First-principles data

Within rev-vdW-DF2, the band of the rock of CH3 bonded to C (mixed with the rock of CH2 bonded to C and N; the 2nd highest in wavenumber of 3 such; one mode per cell) at the reacting site after the step O-H* + SiMe3(NEt2) → O-SiMe2(NEt2)* + CH4 on Q³ α-cristobalite SiO$_{2}$(101) surface (4.9 SiOH nm⁻²) (1.6 nm² supercell) (remark: such values missed their lab check in r2SCAN+rVV10; the product may have lower forms) is found to have a harmonic frequency of 1111 cm^-1.